DFT results

compound, space group, functional, Debye temperature from elastic wave velocities [K]
Hf2W, "C2/m, monoclinic", r2SCAN meta-GGA, 247.4